Crystal  Space group  Case  Theory  Surface energy [J m-2]
Zr$_3$CdO  Pm$\bar{3}$m, No. 221  (100) surface plane  r2SCAN  1.45
Cu$_2$Al$_2$Se$_3$S  C2, No. 5  (110) surface plane  r²SCAN+rVV10  0.63
Co$_{19}$Si$_8$B$_4$  C2, No. 5  (10$\bar{1}$) surface plane  r2SCAN  2.31
Zr6CN2  P-31m  (2-1-12) surface  r2SCAN  1.81
ThMg  P4/nmm, No. 129  (203) surface plane  r2SCAN  1.01
LiZr$_2$N$_3$  Cmcm, No. 63  (110) surface plane  r2SCAN  1.16
TbOsB$_2$  Pnma, No. 62  (210) surface plane  r2SCAN  2.02
Zn$_2$SiTe$_4$  I$\bar{4}$, No. 82  (110) surface plane  r²SCAN+rVV10  0.68
CaBi4S7  C2/m  (20-3) surface  r²SCAN+rVV10  0.49
AgCuTiTe3  C2/m  (20-1) surface  r2SCAN  0.11
MgCrB4  Pbam  (010) surface  PBEsol  3.07
Ba$_3$Ti$_3$O$_8$  C2/m, No. 12  (201) surface plane  r2SCAN  0.88
Mo2Be  I4/mcm  (111) surface  r2SCAN  3.32
Hg$_8$Bi  P$\bar{1}$, No. 2  (1$\bar{2}$1) surface plane  r²SCAN+rVV10  0.43
Pr$_4$SnTe$_3$  I4/mmm, No. 139  (105) surface plane  r2SCAN  0.68
Ba$_3$ZnO$_4$  Cmc2$_1$, No. 36  (010) surface plane  r2SCAN  0.36